C14H12BrNO2 [#7]
functional: r²SCAN+rVV10
quadrupole coupling size (Br): 544 MHz
highest NQR line (Br): 272 MHz

LiBeB14 [Imma]
functional: DFT-r2SCAN
quadrupole coupling size (Be): 0.825 MHz
highest NQR line (Be): 0.468 MHz

BaAlPaO5 [C2/c]
functional: DFT-r2SCAN
quadrupole coupling size (Al): 2.53 MHz
highest NQR line (Al): 0.685 MHz
field gradient Vzz (Pa): -32.6 ×10²¹ V/m²
field gradient's asymmetry (Pa): 0.61

NbNi6Ga [#187]
functional: DFT-r2SCAN
quadrupole coupling size (Ga): 2.46 MHz
highest NQR line (Ga): 1.23 MHz